Computed values

Within optB88-vdW//r2SCAN+rVV10, an inhibitor layer of aniline (bound by aniline → C6H6N* + ½ H2) on Cu (100), bare (1.01 nm² supercell) (remark: r2SCAN+rVV10 missed its lab check on layers' densities and losses) is found to have a saturation coverage (until sites run out or further molecules gain over 0.6 eV less than the first) of 3.9 molecules per nm².
An inhibitor layer of imidazole (bound by imidazole → C3H3N2* + ½ H2) on bare Mo(110) (1.54 nm² cell) was studied in optB88-vdW//r2SCAN+rVV10 (remark: r2SCAN+rVV10 missed its lab check on layers' densities and losses), where its saturation coverage (until sites run out or further molecules gain over 2.0 eV less than the first) equals 5.9 molecules per nm².
Within r2SCAN+rVV10, an inhibitor layer of butyltrihydroxysilane (bound by Si(nBu)(OH)3 + H* → SiC4H11O2* + H2O) on amorphous SiO2 with 4.1 OH per nm² (1.45 nm² cell) (remark: this method missed its lab check on layers' densities and losses; one patch of a glass that a learned potential made; the slab has a lower form) is found to have a saturation coverage (until sites run out or further molecules gain over 0.5 eV less than the first) of 2.8 molecules per nm².
An inhibitor layer of acetylacetone (enol) (bound by Hacac + OH* → C5H7O2* + H2O) on a-Al2O3 (7.2 OH/nm²) (1.11 nm² supercell) was studied in HSE06-D3(BJ)//r2SCAN+rVV10 (remark: r2SCAN+rVV10 missed its lab check on layers' densities and losses; one patch of a glass that a learned potential made; the slab has a lower form), where its saturation coverage (until sites run out or further molecules gain over 0.8 eV less than the first) equals 2.7 molecules per nm².